Simulation summary

With DFT-LDA, we obtain for TiPt2Al4 (R-3m) (remark: doubtful: it includes the strain energy of another functional's geometry) an energy of formation of -0.88 eV per atom. With DFT-LDA, we obtain for V2Te (P4/nmm) a density of states within about 0.4 eV of the Fermi level of 0.849 states/eV per atom. Calculations on Ru2BiPb3 (C2/m) with HSE yield a volume of 25.2 Å³ per atom. With PET-OMat-S (machine-learned potential), we obtain for ordered Zr2Ge0.5Si0.5 (101) (P4/mcc) (4.1 Å film) a surface energy of 1.78 J/m². Calculations on Ca2SnSe4 (Pbam) with r²SCAN yield a mean electron mass of 0.30 electron masses. With HSE, we obtain for Ce4B3C5 (Pmm2) (remark: doubtful: it includes the strain energy of another functional's geometry) an energy of formation of -0.46 eV per atom. Calculations on a neutral O interstitial in RbBiF6 (R-3) (24-atom cell, from the pure elements) with GGA-PBEsol yield a defect formation energy of 2.09 eV. Calculations on AlGaO2 (Imm2) with HSE yield a volume of 13.1 Å³ per atom.